Computed values

| crystal | symmetry | functional | lowest optical phonon at the zone centre (negative if imaginary) [cm⁻¹] |
|---|---|---|---|
| LaAsS3 | P21/m | PET-MAD-S 1.6 (machine-learned potential) | 43.89 |